Calculated properties

At the DFT (PBE) level, CdZnSeTe [P3m1] (+1.5% biaxial strain in the (11-20) plane) shows a perpendicular strain ε_⊥ along the (11-20) normal of -1.217 %.

At the DFT (PBEsol) level, PbSiGe2 [#156] (ε_biax = -2% in the (11-20) plane) shows a perpendicular strain ε_⊥ along the (11-20) normal of 1.888 %.

At the DFT (PBEsol) level, CsTe2O6 [#166] (ε_biax = +2% in the (11-20) plane) shows a perpendicular strain ε_⊥ along the (11-20) normal of -1.076 %.

According to r2SCAN+rVV10, Sc2Ge2Te5 [#164] (ε_biax = -1% in the (11-20) plane) has a perpendicular strain ε_⊥ along the (11-20) normal of 0.486 %.

According to DFT (PBEsol), GaIn3N3As [#156] (ε_biax = -1% in the (11-20) plane) has a perpendicular strain ε_⊥ along the (11-20) normal of 1.031 %.

According to DFT-LDA, ZnCaO2 [#156] (ε_biax = -1.5% in the (11-20) plane) has a perpendicular strain ε_⊥ along the (11-20) normal of 2.008 %.

According to DFT (PBEsol), InBSb2 [#156] (ε_biax = -0.8% in the (11-20) plane) has a perpendicular strain ε_⊥ along the (11-20) normal of 1.012 %.

According to DFT (PBEsol), MoNb2ZrN4 [#164] (ε_biax = -1% in the (11-20) plane) has a perpendicular strain ε_⊥ along the (11-20) normal of 0.903 %.

At the DFT (PBE) level, ordered Ga0.5Al0.5N [#156] (ε_biax = -0.75% in the (11-20) plane) shows a perpendicular strain ε_⊥ along the (11-20) normal of 0.462 %.

At the DFT (PBEsol) level, SnTa3S6 [#193] (ε_biax = +1% in the (11-20) plane) shows a perpendicular strain ε_⊥ along the (11-20) normal of -0.397 %.

At the DFT (PBE) level, Zn4Mg3O7 [#160] (ε_biax = +2% in the (11-20) plane) shows a perpendicular strain ε_⊥ along the (11-20) normal of -1.549 %.

At the DFT (PBE) level, MnB2 [P6/mmm] (-3.6% biaxial strain in the (11-20) plane) (remark: not the ground state) shows a perpendicular strain ε_⊥ along the (11-20) normal of 1.792 %.

According to DFT (r2SCAN), MoHfN2 [#164] (ε_biax = -0.8% in the (11-20) plane) has a perpendicular strain ε_⊥ along the (11-20) normal of 0.607 %.

According to DFT (PBEsol), Al2GaInN4 [#156] (ε_biax = +1% in the (11-20) plane) has a perpendicular strain ε_⊥ along the (11-20) normal of -0.667 %.

According to DFT (PBE), ordered GaP0.5Sb0.5 [#160] (ε_biax = -3.6% in the (11-20) plane) has a perpendicular strain ε_⊥ along the (11-20) normal of 2.416 %.

According to r2SCAN+D3(BJ), IrTe2 [P-3m1] (-0.75% biaxial strain in the (11-20) plane) has a perpendicular strain ε_⊥ along the (11-20) normal of 0.609 %.

According to DFT (PBEsol), wurtzite GaN [P63mc] (+0.8% biaxial strain in the (11-20) plane) has a perpendicular strain ε_⊥ along the (11-20) normal of -0.492 %.

According to DFT (r2SCAN), MoW4CAs4 [#156] (ε_biax = -0.75% in the (11-20) plane) has a perpendicular strain ε_⊥ along the (11-20) normal of 0.660 %.

At the DFT (PBEsol) level, TaW2Mo3N6 [P3m1] (+0.75% biaxial strain in the (11-20) plane) shows a perpendicular strain ε_⊥ along the (11-20) normal of -1.073 %.

At the DFT (PBEsol) level, AgCo [#187] (ε_biax = -2% in the (11-20) plane) shows a perpendicular strain ε_⊥ along the (11-20) normal of 2.054 %.

According to DFT-LDA, Zn3YPAs2 [#187] (ε_biax = +0.75% in the (11-20) plane) has a perpendicular strain ε_⊥ along the (11-20) normal of -0.689 %.

At the DFT (PBE) level, CuAlSSe [R3m] (-2.25% biaxial strain in the (11-20) plane) shows a perpendicular strain ε_⊥ along the (11-20) normal of 1.378 %.

At the DFT (PBEsol) level, AlGa3N2P2 [#156] (ε_biax = +1% in the (11-20) plane) shows a perpendicular strain ε_⊥ along the (11-20) normal of -0.831 %.

At the DFT (PBEsol) level, α-quartz SiO2 [#154] (ε_biax = -0.75% in the (11-20) plane) shows a perpendicular strain ε_⊥ along the (11-20) normal of 0.145 %.